With rev-vdW-DF2, we obtain for CO-precovered Mo(110) (5.3 CO per nm²) with adsorbed MoCl₅ (1.12 nm² of surface per periodic cell) (remark: an adsorbed state may be short-lived; it may split as it lands) a shortest bond from adsorbate Mo to surface Mo of 2.59 Å, a shortest bond from adsorbate Cl to surface Mo of 2.53 Å and a longest Mo-Cl bond length within the adsorbate of 2.76 Å.